Calculated properties

We ran hybrid DFT (HSE06) on Be5STe4 (R3m) and found that its frequency of the lowest Γ-point optical mode (negative values denote imaginary frequencies) is 50.61 1/cm.